Crystal, Space group, Method, Result
Sr3Ti2MoO9, C2/m, r2SCAN+U, EFG Vzz (Ti) -1.09 ×10²¹ V/m²; titanium electric field gradient (EFG) asymmetry parameter 0.03; absolute value of the nuclear quadrupole coupling constant of titanium 6.48 MHz; highest NQR transition frequency for Ti 1.39 MHz; EFG Vzz (Mo) -9.72 ×10²¹ V/m²; molybdenum electric field gradient (EFG) asymmetry parameter 0.03
Cs2NaVH6, P-3m1, r2SCAN, EFG Vzz (H) 0.50 ×10²¹ V/m²; hydrogen electric field gradient (EFG) asymmetry parameter 0.03; absolute value of the nuclear quadrupole coupling constant of hydrogen 0.034 MHz; highest NQR transition frequency for H 0.026 MHz